According to r²SCAN+rVV10, a gain peak (mostly the antisymmetric stretch of H bonded to two Si) in the infrared difference spectrum (after less before, reacting groups only, field normal to the surface, 20 cm-1 line width) of the step SiH3* → SiH* + H2(g) (at two bonded surface atoms (Ge-SiH3 and Ge-H)) on otherwise H-covered Si(110) (1.3 nm² cell) (remark: not checked against measurements; this method's intensities are noisy on Si and Ge, and weak ones by twofold or more; the product may have lower forms) has an IR intensity gain per cell, expressed as a single line of equal peak height of 63 km/mol.